{"compound": "gas-phase addition Mo((CH3)3CN)2(N(CH3)2)2 + NH3 → Mo((CH3)3CNH)((CH3)3CN)(N(CH3)2)2(NH2)", "method": "r2SCAN-D4//ωB97X-D3(BJ)", "remark": "not checked against measurements", "ΔH‡(298 K) relative to separated reactants on the singlet surface [kJ/mol]": 89.2}
{"compound": "monoclinic zirconia", "space_group": "P21/c, no. 14", "system": "Re(Zr), total magnetic moment 0 μB for q = -3 and 1 μB for q = -4, metastable configuration at q = -3", "method": "r2SCAN", "remark": "one charge is never the lowest (negative U); a lower electronic state was found; such energies were too low in their lab check", "vertical optical ionization energy, electron to the conduction band, initial charge state -4 [eV]": 1.73}
{"compound": "short-circuited SrIrO3/KNbO3/SrIrO3 (001) capacitor with a tetragonal P4mm film and SrO-terminated electrodes", "system": "17-cation-layer film, NbO2 termination, SrIrO3 (cubic perovskite) strained to the film lattice, abrupt monodomain model", "method": "PBEsol with a finer k-mesh on r2SCAN+rVV10 geometries", "remark": "the same calculation in HSE06 missed its lab check; sensitive to the k-mesh; carriers spilled into the film in r2SCAN+rVV10, so barriers and fields reflect a pinned band edge, not the interface", "electron Schottky barrier height with polarization pointing away from the interface [eV]": 0.08, "n-type SBH (polarization into the interface) [eV]": -0.41, "hole Schottky barrier height with polarization pointing away from the interface [eV]": 1.47, "p-type Schottky barrier with polarisation pointing towards the interface [eV]": 1.95}
{"compound": "surface reaction *HCl → *Cl + *H on the Mo(110) surface already carrying 5.3 chlorine atoms per nm²", "system": "in-plane cell area 1.12 nm²", "method": "harmonic transition-state theory on RPBE//rev-vdW-DF2", "remark": "any barrier to entering the layer is left out; the saddle is mainly another motion than the bond's breaking", "common logarithm of the reaction probability per surface collision from the gas phase at 300 °C, layer blocking not included": -6.0}
{"compound": "perovskite phase of BaZrO3", "system": "(001) film at +2% biaxial strain, space group Fmmm", "method": "PBEsol", "remark": "not checked against measurements; its symmetry isn't settled", "wavenumber of the lowest-lying optic mode at the Brillouin-zone centre (20-atom cell, no LO–TO splitting) [1/cm]": 13, "ω_max(Γ) (optical modes, 20-atom cell, no LO-TO splitting) [1/cm]": 764}
{"compound": "adsorbate-free Pd (111) facet", "system": "Mo atom (in ClMoO2; bonded to 2 O and Cl, and to 2 Pd of the surface) of the adsorbed product of the step MoO2Cl2 → MoO2Cl* + Cl*, surface coverage 0.95 nm⁻²", "method": "PBEsol ΔSCF on r2SCAN+rVV10 geometries", "remark": "its lab check passed, but had no case like this; its calibration, in a metal, may not carry over; the product may have lower forms; less sure for a transition metal in a compound", "BE(Mo 3d5/2) relative to the Fermi edge with single-line experimental calibration [eV]": 229.57}
{"compound": "surface reaction SiFCH3(a) → SiCH3(a) + F(a) on the Si termination of hexagonal MoSi2(10-11)", "method": "r2SCAN+rVV10//rev-vdW-DF2", "remark": "not checked against measurements", "ΔE_rxn (species adsorbed separately) [eV]": -0.16}
{"compound": "NiCl2(10-14)", "system": "reaction Ni(HCOO)* + Cl* + HCOOH(g) → Ni(HCOO)2* + HCl(g) at a top Ni atom (originally bonded to 5 Cl), surface area of 1.44 nm² per cell", "method": "r2SCAN+rVV10", "remark": "not checked against measurements", "reaction energy ΔE for taking up the ligand [eV]": 0.30}
{"compound": "aqueous cleavage of the Si-Si bond of SiH(OSiH3)2-SiH3 (a cluster model of silicon's native oxide) by F⁻", "system": "3 additional explicit H₂O, etchant at 1 mol L⁻¹, associative reaction path", "method": "ωB97M-V/C-PCM//B3LYP-D4", "remark": "this method missed its lab check; B3LYP-D4 and ωB97M-V disagree, so the saddle may be misplaced", "ΔG‡ at 25 °C (maximum rise in G from the reactants or any prior minimum) [kJ/mol]": 44.5, "log10 of the Eyring rate constant per bond (s⁻¹) at 25 °C and 1 M etchant": 5.0}
{"compound": "amorphous In-Ga-O with In:Ga = 3:1", "system": "O atom (bonded to 4 In; 3.77 Å from the defect) at interstitial H (charge +1; as a hydroxyl; nearest metals In at 2.4 Å, Ga at 2.7 Å, In at 2.7 Å, In at 2.8 Å and In at 2.9 Å)", "method": "r2SCAN", "remark": "not checked against measurements; a learned potential made the glass; without the cell's charged background, about 0.2 eV higher per unit of positive charge; with the core hole its sign may differ", "O 1s binding energy shift in the initial-state approximation, relative to the O mean in the pristine film [eV]": -0.12, "initial-state contribution to the O 1s binding energy shift, referenced to the same atom with no defect present [eV]": 0.19}
{"compound": "tetragonal ZrO2:La,Nb (P42/nmc, 6.25% La and 6.25% Nb relative to all cations)", "system": "relaxed lattice parameters and positions (zero stress), one Zr28La2Nb2O64 SQS, no configurational averaging", "method": "HSE06 on r2SCAN+rVV10 geometries", "remark": "not checked against measurements", "HOMO energy relative to the polar Pca2_1 phase, anion-aligned [eV]": -0.14, "conduction band minimum relative to that of the polar Pca21 phase (aligned at the anions) [eV]": 0.05}
{"compound": "methylated amorphous SiO2 (a model of SiOCH), with 2.8 Si-CH3 and 1.4 OH per nm²", "system": "reaction O-H* + Ru(C6H6)(chd) → O-Ru(C6H6)(chd·H)* (Ru(C6H6)(chd) = (benzene)(1,3-cyclohexadiene)ruthenium) at a full inhibitor layer of bis(dimethylamino)dimethylsilane (bound by SiMe2(NMe2)2 + H* → SiC4H12N* + C2H7N; 0.7 per nm²), 1.45 nm² cell", "method": "r2SCAN+rVV10", "remark": "a spectator ligand has slipped on or left its metal; one patch of a glass that a learned potential made; the slab may have a lower form", "H–C distance between the reacting atoms in the transition state [angstrom]": 1.49, "Ru–O distance between the reacting atoms in the transition state [angstrom]": 2.24, "O–H distance between the reacting atoms in the transition state [angstrom]": 1.36, "Ru–C distance between the reacting atoms in the transition state [angstrom]": 2.18}